DFT results

Zr_Nb (site 6 of 6) in orthorhombic Nb14PtSn intermetallic [Cmmm, No. 65] (Zr doping level: 3.57%) was studied in DFT-PBEsol, where its density of states within about 0.4 eV of the Fermi level equals 0.997 states/eV per atom. Within hybrid DFT (HSE06), the (001) surface plane of orthorhombic Ir6NiGa5 intermetallic [Immm, No. 71] (film 6.4 angstroms in thickness) is found to have a calculated band gap of 0.00 eV. A 2D sheet of orthorhombic ScSeCl [Pmmn, No. 59] (1 ML) was studied in HISS, where its mean electron effective mass equals 1.79 m_e. monoclinic Re3S3Se2Te [Cm, No. 8] was studied in vdW-DF2, where its calculated band gap equals 0.00 eV. Within DFT (r2SCAN), trigonal Ti2MoAl8Ni intermetallic [P3m1, No. 156] is found to have a calculated band gap of 0.00 eV. Within DFT-PBEsol, the (010) surface plane of monoclinic scandium copper germanide (Sc2CuGe2) [C2/m, No. 12] (film 4.0 angstroms in thickness) is found to have a work function of 3.99 eV. Co substituting for Cu in BaCuPS4 [I-4] (1 in 4) was studied in DFT (r2SCAN), where its net spin moment of the cell equals 2 μB and its largest spin moment on one atom equals 1.836 μB. Neutral N_i in shandite-type Pd3Tl2S2 (28-atom host supercell) was studied in MVS, where its density of states within about 0.4 eV of the Fermi level equals 0.454 states/eV per atom. Within rVV10, Br substituting for S (next to 2 Sn and 1 Ti) in ZrTiSn2S8 [P2/m] (1 in 16) is found to have a substitution energy of -0.88 eV. Within DFT (r2SCAN), neutral V_Pt in tetragonal MgPt2Ga intermetallic [P4/mmm, No. 123] (32-atom simulation cell, with respect to the elemental phases) is found to have a formation energy of 1.76 eV. Within DFT-PBEsol, the (110) surface of Sc3Si [Pnma] (8.2 Å film) is found to have a density of states within about 0.2 eV of the Fermi level of 1.446 states/eV per atom. Within hybrid DFT (HSE06), the (001) surface plane of tetragonal Nb2VAu2 intermetallic [I4/mmm, No. 139] (film 7.6 angstroms in thickness) (remark: doubtful) is found to have a density of states within about 0.2 eV of the Fermi level of 0.779 states/eV per atom. pyrochlore gadolinium iridate was studied in HSE12, where its largest spin moment on one atom equals 6.924 μB. N substituting for O (next to 3 Cd and 1 Zn) in CdZnO2 [R3m] (1 in 16) was studied in r²SCAN+rVV10, where its net spin moment of the cell equals 1.031 μB and its largest spin moment on one atom equals 0.585 μB. The (110) surface plane of cubic ZrAuZn2 intermetallic [Fm-3m, No. 225] (film 4.5 angstroms in thickness) was studied in PET-OMAD-S (machine-learned potential), where its surface energy equals 1.24 J/m2. Within DFT (r2SCAN), orthorhombic Zr5GaCdIn intermetallic [Ima2, No. 46] is found to have a mean distance from In to its 10 nearest neighbours of 3.083 Å.